Calculations on the initially bare GaAs(110) surface at HCl coverage of 4.4 nm⁻² (1.35 nm² cell) with r²SCAN+rVV10 (remark: from a provisional projection) yield an avg. ICOHP (As–Ga back bonds, intact), before modification, surface As binding 1 added H of -5.25 eV and a mean ICOHP of the intact As–Ga back bonds after modification, for surface As bonded to 1 added H of -5.04 eV.

Calculations on a vanadium-for-Hf substitution in hafnon (HfSiO₄) (net spin 0 μB at charge +1 and 1 μB at charge 0) with r²SCAN (remark: such values missed their lab check) yield a Franck–Condon shift d_FC in charge state +1, from the geometry of charge state 0 of 0.72 eV, a Huang–Rhys factor in charge state +1, starting from the geometry of charge state 0 of 15, an effective vibrational energy ħΩ of the charge +1 state along the +1/0 configuration coordinate of 37 meV, a Franck–Condon shift d_FC in charge state 0, from the geometry of charge state +1 of 0.78 eV, a Huang–Rhys factor in charge state 0, starting from the geometry of charge state +1 of 15 and an effective vibrational energy ħΩ of the charge 0 state along the +1/0 configuration coordinate of 40 meV.

With HSE, we obtain for the point defect Ni_Al in AlN (charge -1, spin 1, about Cs symmetry, nucleus: N with 3 Al at 1.85 Å and 1 Ni at 2.03 Å, 2.03 Å from the atom with the most spin) a ¹⁴N Fermi contact hyperfine constant of 7.35 MHz, a ¹⁴N anisotropic hyperfine constant b (A∥ = a + 2b) of 1.83 MHz, a quadrupolar coupling constant C_Q for nitrogen-14 of 0.61 MHz, an asymmetry of the EFG tensor of 0.02, a Voronoi spin population of the atom of 0.062 electrons and a site-projected net spin of s character (PAW sphere) of 0.005 electrons.

Calculations on a Ga atom (neighbours O at 1.89, 1.94, 1.94 and 1.97 Å; H at 1.65 Å; nearest metal Ga at 2.79 Å; 1.65 Å from the defect) at interstitial H (charge -1; as H on metal; nearest metals Ga at 1.7 Å, Ga at 1.8 Å, Ga at 2.6 Å, Ga at 2.9 Å and Ga at 3.2 Å) in a-Ga₂O₃ with LAK ΔSCF on r²SCAN geometries (remark: not checked against measurements; a learned potential made the glass; usually not the lowest form at this charge; without the cell's charged background, about 0.2 eV higher per unit of positive charge) yield a Ga 2p core-level binding energy shift relative to the Ga average in the defect-free film of -0.35 eV.

Calculations on an In atom (bonded to 5 O; 3.03 Å from the defect) at interstitial H (charge +1; as a hydroxyl; nearest metals Ga at 2.5 Å, Ga at 2.5 Å, Ga at 2.8 Å, Ga at 2.8 Å and In at 3.0 Å) in amorphous In-Ga-Zn oxide (In:Ga:Zn = 1:4:1) with r²SCAN (remark: such values missed their lab check, which had only other elements; a learned potential made the glass) yield a ¹¹⁵In quadrupolar coupling constant C_Q of 314 MHz and an asymmetry η_Q of the quadrupole coupling tensor of 0.59.

Calculations on the B_Ga-Cd_Ga associate in GaN (charge -1, atom: Cd with 4 N at 2.19 to 2.21 Å, part of the defect) with PBEsol ΔSCF on r²SCAN geometries (remark: such values missed their lab check, which had only other elements) yield a Cd 3d binding energy minus that of cadmium substituting for gallium in charge state -1 of 0.08 eV.

Calculations on an In atom (bonded to 5 O; 2.77 Å from the defect) at two interstitial H from a split H2 (charge 0; as one H on metal and a hydroxyl; the metals nearest to either H are In at 1.8 Å, Zn at 2.3 Å, Zn at 2.4 Å, In at 2.8 Å and In at 2.8 Å) in amorphous In-Zn-O with In:Zn = 5:1 with LAK on r²SCAN geometries (remark: such values missed their lab check, which had only other elements; a learned potential made the glass) yield a ¹¹⁵In quadrupolar coupling constant C_Q of 299 MHz.

Calculations on a 2-atom Sb cluster on hydroxylated monoclinic HfO2(-111), with 2.3 terminal OH and 2.3 bridging OH per nm² (unreacted with the surface) with GGA-PBEsol (remark: the same calculation in r2SCAN+rVV10 missed its lab check) yield a heaped or upright form energy, taken relative to the flat-lying form of 0.46 eV.

Calculations on the reaction NMe2* → NMe* + CH3* (ligand's decomposition on a metal; following HNMe2 → NMe2* + H) on Pt(111) clean surface (1.07 nm² cell) with r²SCAN+rVV10 (remark: its electronic state is in doubt) yield a TS bond length of the N–C bond that is cleaved of 2.05 Å and a lower-bound estimate of the transition structure's imaginary frequency of 634 cm⁻¹.

Calculations on La on Zr's site next to Ti on Zr's site in monoclinic ZrO2 (P21/c) (charge 0, spin 1/2, about C1 symmetry, nucleus: O with 3 Zr at 2.06 to 2.14 Å, 2.68 Å from the atom with the most spin) with PBEsol on HSE06 geometries (remark: a lower, rearranged state exists) yield an isotropic ¹⁷O HFCC of -4.08 MHz, a ¹⁷O dipolar hyperfine coupling T (A∥ = a_iso + 2T) of -6.23 MHz and a Voronoi spin population of the atom of 0.038 electrons.

With r²SCAN, we obtain for hexagonal SiC (P6₃mc) (6H polytype, in shear on (0001) along [1-100], other stresses relaxed) a relative volume change at 21% shear strain of -0.5 %, a relative volume change at 24.5% shear strain of -0.7 %, a relative volume change at 26.2% shear strain of -0.9 % and a relative volume change at 26.7% shear strain of -1.0 %.

Calculations on SiHCl₃ on Si-terminated tetragonal MoSi₂(112) with 4.0 PF₃ nm⁻² preadsorbed (1.24 nm² cell) with rev-vdW-DF2 (remark: an adsorbed state may be short-lived; the layer has a lower arrangement that the search missed; the search may have missed a lower arrangement of the layer) yield a longest Cl-Si bond length in the adsorbate of 2.06 Å and a Si–H bond length in the adsorbate of 1.47 Å.

With r²SCAN+rVV10, we obtain for a C atom (in CH4GaO; bonded to 3 H and Ga) of the adsorbed product of the step O-GaMe2* + H2O → O-GaMe(OH)* + CH4 (earlier: GaMe3 binds at O-H and loses Me as CH4) on hydroxylated bixbyite In₂O₃(111) surface with 3.4 bridging OH groups per nm² (coverage 0.56 per nm²) (remark: the product may have lower forms) a r(C-H) of 1.09 Å, a r(C-Ga) of 1.94 Å and a vertical offset Δz from the highest non-H atom of the pre-adsorption surface of 2.5 Å.

With r²SCAN on HSE06 geometries, we obtain for Au on Si's site next to interstitial Na in diamond cubic Si (Fd-3m) (charge +1, spin 1/2, about Cs symmetry, nucleus: Si with 4 Si at 2.35 to 2.47 Å and 1 Na at 2.77 Å, 4.46 Å from the atom with the most spin, mean of 2 alike) (remark: the ground state is unsure) a Voronoi spin population of the atom of 0.016 electrons.

Calculations on O diffusion along the Σ7 (321)[-111] symmetric tilt grain boundary in bcc Mo with RPBE (remark: the same calculation in r2SCAN missed its lab check; the path in the bulk is nearly flat, and its top is unsure) yield a minimum activation energy over directions, referenced to bulk diffusion of 0.34 eV and a minimum Q_gb plus segregation energy, relative to lattice diffusion of -1.89 eV.

Calculations on the gas-phase ligand-exchange reaction WH(O)Cl₃ + AlH₃ → WH₂(O)Cl₂ + AlH₂Cl with ωB97M-V//ωB97X-D3(BJ) (remark: not checked against measurements) yield a Δ_rH(298 K) of -99.0 kJ mol⁻¹, a molar Gibbs energy change on reaction at 100 °C and a pressure of 1 bar of -105.7 kJ mol⁻¹, a molar Gibbs energy change on reaction at 200 °C and a pressure of 1 bar of -107.5 kJ mol⁻¹, a molar Gibbs energy change on reaction at 300 °C and a pressure of 1 bar of -109.3 kJ mol⁻¹ and a molar Gibbs energy change on reaction at 400 °C and a pressure of 1 bar of -111.0 kJ mol⁻¹.

With detailed balance with unit sticking on rev-vdW-DF2, we obtain for cyclo[CH(SiH3)CHCHCHCH] adsorbed on Si-terminated HfSi(210) (axes b < c < a) (remark: this method missed its lab check on binding energies) a log10(k_d/s⁻¹) for desorption at 200 °C of -1.8, a log10(k_d/s⁻¹) for desorption at 300 °C of 1.8 and a log10(k_d/s⁻¹) for desorption at 400 °C of 4.2.

Calculations on the recoil ejection of SiF2 from the surface of OH-terminated a-SiO₂, reconstructed, then dosed with HF at 2.8 nm⁻² (kick along the outward normal to the group SiF2 as a whole, which has 2 Si-O bonds to the surface and whose Si lies 3.09 Å below the highest atom, 1.45 nm² cell at 0 K, one trajectory after a recoil of 20.83 eV) with r²SCAN molecular dynamics (remark: a learned potential made the glass) yield an ejection angle from the surface normal as the SiF₂O clears the surface of 70 degrees, a lateral kinetic energy of SiF₂O as it clears the surface of 1.24 eV, a rovibrational kinetic energy of SiF₂O as it clears the surface of 2.25 eV, a substrate kinetic energy as SiF₂O escapes from the surface of 4.12 eV and a max. displacement in the slab as the SiF₂O group gets clear of 1.30 Å.

Calculations on the removal of one surface atom as IrCl(g) on initially bare Ir(100), after adsorbing 13.6 Cl per nm² (1.18 nm² cell) with r²SCAN+rVV10 (remark: not checked against measurements; a rebuilt layer, which a real surface needn't reach; an upper bound) yield a lowest removal energy found among the sites, with any ligands supplied by the surface of 5.98 eV.

Calculations on C₂H₆(ads) → C₂H₅(ads) + H(ads) on the Rh(100) surface with optB88-vdW//rev-vdW-DF2 (remark: the same calculation in rev-vdW-DF2 missed its lab check) yield a reaction barrier measured from the adsorbed reactant of 0.53 eV and a saddle-point energy with respect to the gaseous reactant of 0.16 eV.

With r²SCAN on r²SCAN+rVV10 geometries, we obtain for a surface O atom (bonded to H and 2 Zn; accepting an H bond from O; 0.1 Å above the adsorbate-free surface's top heavy atom) beside intact adsorbed SiH2I2 on hydroxylated wurtzite ZnO(0001) with a bridging OH density of 5.6 × 10¹⁴ cm⁻² (coverage 0.92 per nm²) (remark: the slab has an unscreened polarization field; at best metastable, as a reacted form is lower; a bond of the surface opens) a ground-state Bader charge of O of -1.29 e and a Bader charge of O with the core hole (hole charge included) of -0.82 e.

With optB86b-vdW on r²SCAN geometries, we obtain for Cd diffusing by the vacancy mechanism in orthorhombic TiSi (Pnma) (on Si's site, paired with a vacancy of Si, axes b < c < a) (remark: not checked against measurements) a binding energy of the solute–vacancy pair (positive values mean binding) of 0.13 eV.

With HSE06 ΔSCF on r²SCAN+rVV10 geometries, we obtain for a surface N atom (bonded to H and Si, and to C of the adsorbate; 0.2 Å below the adsorbate-free surface's top heavy atom) beside reacted CO (inserted into a surface Si-N bond) on amorphous Si₃N₄ terminated with 4.3 F and 4.3 NH per nm² (coverage 0.86 per nm²) (remark: its lab check passed, but had no case like this; one small patch, and a learned potential made the glass; the surface is metastable, as it has a lower form; other products may be lower) a N 1s binding energy (referenced to the vacuum level of the adsorbate-free surface, calibrated to one measured line) of 403.96 eV and a N 1s chemical shift referenced to the substrate's own N 1s line of 1.05 eV.

Calculations on the aqueous cleavage of the Ge-N bond of GeF3-NHGe(OH)3 (a cluster model of the oxidised surface of a nitride of Ge) by HCl (3 further explicit waters, etchant at 1 mol/L, its parts already together, associative path) with ωB97M-V/SMD//B3LYP-D4 (remark: this method missed its lab check) yield a ΔG(separated reactants → reactant complex) at 25 °C of 18.1 kJ mol⁻¹, a Gibbs free energy of the first intermediate (adduct) relative to the separated reactants at 25 °C of -22.1 kJ mol⁻¹, a Gibbs energy ΔG of transition state 2 (transfer of hydrogen) relative to the infinitely separated reactants at 25 °C of -14.7 kJ mol⁻¹, a Gibbs free energy of the second intermediate (adduct) relative to the separated reactants at 25 °C of -26.7 kJ mol⁻¹, a Gibbs energy of the third activated complex (Ge-O bond forming) minus the summed Gibbs energies of the individual reactants at 25 °C of -19.1 kJ mol⁻¹ and a ΔG(INT3, adduct) vs. separated reactants at 25 °C of -72.3 kJ mol⁻¹.